Computed values

| Compound | Case | Theory | Remark | Stable charge state q at EF = EV (amorphous In3GaZn2O8) [e] | q(EF = E_CBM), a-In3GaZn2O8 [e] |
|---|---|---|---|---|---|
| In-site Al near the a-Al2O3/a-In3GaZn2O8 interface | 0.1 Å deep in a-Al2O3, measured from interface 1 | HSE06 | one site in one model; shallow levels aren't counted | 2 | 0.00 |
| oxygen vacancy (V_O) with adjacent aluminum-for-hafnium substitution (2 Al for 2 Hf) near the interface of amorphous In3GaZn2O8 with amorphous HfO2 | 0.1 Å deep in a-HfO2, measured from interface 1 | HSE06 | one site in one model; shallow levels aren't counted; a nearby site is lower; a lower state of another sort isn't counted; includes a wider rearrangement of the stack | 2 | 0.00 |